AlTi3C2 MAX phase, (10-11) top surface, current in that plane and perpendicular to [-12-10], single crystal with fully diffuse surfaces by r2SCAN + a Boltzmann size-effect model (remark: not checked against measurements; its bulk resistivity comes from a calculation that missed its lab check) -> resistivity of a 5 nm wide square wire at 295 K 225 uOhm cm, resistivity of a 10 nm wide square wire at 295 K 145 uOhm cm, resistivity of a 20 nm wide square wire at 295 K 104 uOhm cm
monoclinic (P21/c) Hf0.5Zr0.5O2 with Cd on 3.12% of the cation sites and compensating vacancies on 1.56% of the O sites, stress-free, one quasi-random Zr16Hf15CdO63 cell by r2SCAN+rVV10 (remark: not checked against measurements) -> average ion-clamped dielectric constant ε∞ 4.71
Σ27 (115)[1-10] symmetric tilt grain boundary in bcc Mo by PBEsol + Landauer transport (remark: the same calculation in r2SCAN missed its lab check) -> specific resistance (resistance × area) 0.783 fΩ m², ⟨R⟩, average electron reflection probability 49.9 %, Landauer conductance per unit area 0.6374 ×10¹⁵ S/m²
O2CH⁻ + SiCl3 fragmentation channel in DEA to gaseous SiCl3(O2CH) by r2SCAN-D4//ωB97X-D3(BJ) (remark: not checked against measurements) -> reaction threshold energy from thermochemistry at 0 K 1.35 eV